DFT results

DD-PBE0 on HSE06 geometries predicts that N on O's site next to interstitial Na in α-quartz SiO2 (space group P3221) (charge +1, spin 1/2, about C1 symmetry, nucleus: Na with 5 O at 2.16 to 2.53 Å and 1 N at 2.43 Å, part of the defect, 2.43 Å from the atom with the most spin) has a quadrupole coupling eQVzz/h of ²³Na of -4.92 MHz and a net spin on the atom (in its Voronoi cell) of -0.001 electrons.